DFT-r2SCAN gives W$_{5}$Rh$_{6}$Pt [Immm] a colour CIELAB (L*) of 84, a colour CIELAB (a*) of -1, a colour CIELAB (b*) of 3 and a colour CIELAB (C*) of 3.